Computed values

Compound  Space group  System  Functional  Result
VMgO₂  R3̄m  -  r2SCAN+U  √⟨u_c²⟩ of Mg at 298 K 0.065 Å; rms vibrational amplitude of magnesium in a direction perpendicular to c at 298 K 0.063 Å; √⟨u_c²⟩ of V at 298 K 0.053 Å; rms vibrational amplitude of vanadium in a direction perpendicular to c at 298 K 0.058 Å; √⟨u_c²⟩ of O at 298 K 0.064 Å; rms vibrational amplitude of oxygen in a direction perpendicular to c at 298 K 0.064 Å
Sr₃BO₃P  P6₃/mmc  mobile electrons  r2SCAN with spin–orbit coupling  Seebeck coefficient at 900 K and a carrier concentration of 1e+18 cm⁻³ -737 uV/K; Seebeck coefficient at 900 K and a carrier concentration of 1e+19 cm⁻³ -540 uV/K; Seebeck coefficient at 900 K and a carrier concentration of 1e+20 cm⁻³ -349 uV/K; Seebeck coefficient at 900 K and a carrier concentration of 1e+21 cm⁻³ -181 uV/K